Simulation summary

anti-CdI2-type Ta2C by PET-OMat-S (machine-learned potential) -> formation energy -0.63 eV per atom [measured: formation enthalpy -48.5 kcal/mol, or -0.701 eV/atom (298 K)]
ordered Ba2Hf0.5Zr0.5PbO6 (space group #139) by DFT-r2SCAN -> formation energy -2.76 eV per atom
Li4H3O3Br (space group P21/m) by DFT-PBEsol -> formation energy -1.67 eV per atom
ordered K0.5Na0.5I (space group #166) by PW91 (remark: doubtful: it includes the strain energy of another functional's geometry) -> formation energy -1.65 eV per atom
Sc4AlInN6 (space group Pmmn) by optB88-vdW (remark: doubtful: it includes the strain energy of another functional's geometry) -> formation energy -1.64 eV per atom
titanium chromium carbide (TiCrC2) (space group #166) by r2SCAN+rVV10 (remark: doubtful: it includes the strain energy of another functional's geometry) -> formation energy -0.44 eV per atom
ScNbPS2 (space group R3m), sheet, 1 layer by PBE+D3(BJ) -> formation energy -1.21 eV per atom
W3MoO12 (space group Cm) by DFT-r2SCAN -> formation energy -2.26 eV per atom
potassium mercury oxide (K2HgO2) (space group #139) by MACE-MPA-0+D3(BJ) (machine-learned potential) -> formation energy -1.25 eV per atom
GeBiSbTe4 (space group #160), nanosheet, 1 ML by r2SCAN+rVV10 (remark: doubtful: it includes the strain energy of another functional's geometry) -> formation energy -0.10 eV per atom
LiBO2 (space group #14) by DFT-PBEsol -> formation energy -2.45 eV per atom [measured: formation enthalpy -1032.2 kJ/mol (298.15 K)]
ordered FeSe0.5Te0.5 (space group #187) by DFT-PBEsol -> formation energy -0.03 eV per atom